Computed values

With r2SCAN ΔSCF on r2SCAN+rVV10 geometries, we obtain for a surface W atom (bonded to 10 W, and to 2 C of the adsorbate; 0.1 Å above the adsorbate-free surface's top heavy atom) beside intact adsorbed pyrrole on uncovered (110) face of tungsten (coverage 0.88 per nm²) (remark: its lab check passed, but had no case like this) a W 4f7/2 binding energy (referenced to the Fermi level, calibrated to one measured line) of 31.50 eV, a ΔEB(W 4f7/2) relative to the substrate line of 0.11 eV, a ΔBE_initial(W 4f7/2) vs. substrate peak of 0.29 eV and a core-hole screening contribution to the W 4f7/2 BE shift relative to the substrate signal of -0.18 eV.